Compound, Symmetry, Case, Theory, Remark, Result, measured
Ru3P2, P-3, -, r²SCAN, -, magnetization M 0.00 μB/atom, -
GeC6As2H18Cl4, P21/c, -, r²SCAN+rVV10, -, depth of the hole polaron level 3.06 eV; stabilisation energy of the self-trapped hole relative to the delocalised hole 0.731 eV, -
AlCW2, P63/mmc, -, r²SCAN, -, bulk elastic modulus 193 GPa, -
Al8Cd8PSb7Te8, P1, (110) surface plane, r²SCAN, -, specific surface energy 0.51 J m-2, -
AsKLi2, Pmmn, -, r²SCAN+rVV10, -, lowest antisite pair formation energy 1.23 eV, -
Ga4La2O9, C2/m, no spin, r²SCAN, -, calculated bandgap energy 3.56 eV, -
Bi2Te2O5(TeO3)2, P21/c, -, r²SCAN, -, density 6.90 g cm⁻³; energy above the lowest-energy combination of other phases -6 meV per atom; crystal binding energy relative to isolated atoms 3.81 eV per atom, "Bi2Te2O5(TeO3)2 (chekhovichite, P21): density 6.88 g/cm³ (measured specific gravity)"
Ca2O3Sc, Immm, (010) surface plane, r²SCAN+rVV10, -, work function 3.15 eV, -
As7Ge4InRb2, Cm, -, r²SCAN+rVV10, -, magnetization M 0.00 μB/atom, -
Bi15Sc16WO48, R3, -, r²SCAN, the magnetic order is undecided, largest atom-resolved magnetic moment 1.37 μ_B; J_s 0.03 T; energy of the lowest non-ferromagnetic order relative to the ferromagnetic state 0.0 meV per magnetic atom, -
Hf2PbC, P63/mmc, -, r²SCAN, -, volume 17.9 Å^3/atom, -
CoMg, Fd-3m, (111) surface plane, r²SCAN, -, H2O adsorption energy ΔE_ads in the molecular state from r2SCAN -0.78 eV, -
Ag4La3Sn4, Immm, -, r²SCAN, -, volume 25.4 Å^3/atom, -
ordered Hf0.5Zr0.5N, R-3m, compare: structure, LDA, -, volume in the local-density approximation 11.37 Å^3/atom; formation energy in the local density approximation -2.132 eV per atom, -
GdSb2, Cmce, face: (0 0 1), r²SCAN+rVV10, -, surface energy γ of the (001) face with its energetically favored termination 0.60 J m-2; WF of the (001) termination with the lowest surface energy 4.56 eV, -
AgMg2Sc2, I4/mmm, -, r²SCAN, -, volume 22.0 Å^3/atom, -